Computed values

[ωB97M-V//ωB97X-D3(BJ)] gas-phase protolysis Ru(EtCp)(dmpd) + HCl → Ru(EtCp)Cl + Hdmpd, Hdmpd: 2,4-dimethyl-1,3-pentadiene, dmpd: 2,4-dimethylpentadienyl (remark: this method missed its lab check on activation energies): transition-state enthalpy at 298 K (relative to the separated reactants, singlet path, step 1 of 2) = 22.1 kJ/mol